interstitial F in amorphous In-Ga-Zn-O with an In:Ga:Zn atomic ratio of 1:3:6, mean over sites
functional: HSE06 (relaxed in HSE06)
remark: a learned potential made the glass; not checked against measurements; a lower hop is often missed; one hop doesn't show how mobile it is
minimum hopping barrier E_b of F in charge state -1: 0.83 eV